First-principles data

Within DFT-r2SCAN, CuSbSe (space group Pnma) is found to have a volume of 24.8 Å3/atom.